{"compound": "unsupported 6-cation-layer ZrO2 (001) slab cleaved from the tetragonal P42/nmc phase", "system": "indexed on a 3.6 × 3.6 × 5.2 Å cell, with 1 × (3 O replaced by 2 N) on each face per 26 Å² cell", "method": "HSE06 on r²SCAN+rVV10 geometries", "remark": "not checked against measurements; it may have no barrier to the lower form; only metastable", "surface formation energy (mean of both faces, relative to the crystal and free NH3 and H2O at 0 K) [J/m2]": 4.89, "energy with respect to the bulk monoclinic (P21/c) phase and isolated NH3 and H2O molecules at 0 K [meV per cation]": 1410.3, "net energy cost per swap of 3 O in the bare film for 2 N, supplied by NH3 with loss of H2O (negative if downhill) [eV]": 5.836, "magnitude of the vacuum potential step across the slab [eV]": 0.01, "Δ(E_vac − E_VBM) relative to the bare film (bulk VBM, mean of the two faces) [eV]": -2.16}
{"compound": "unsupported 8-cation-layer HfO2 (011) slab cleaved from the monoclinic P21/c phase", "system": "at -3% biaxial strain, bare", "method": "PBEsol on r²SCAN+rVV10 geometries", "remark": "not checked against measurements", "surface formation energy (mean of both faces, relative to the equally strained crystal) [J/m2]": 1.62, "energy relative to the unstrained bulk monoclinic (P21/c) phase [meV per cation]": 513.2, "total energy of the uncleaved crystal at matching strain relative to that of undeformed monoclinic bulk (space group P21/c) [meV per cation]": 70.5, "magnitude of the vacuum potential step across the slab [eV]": 0.00}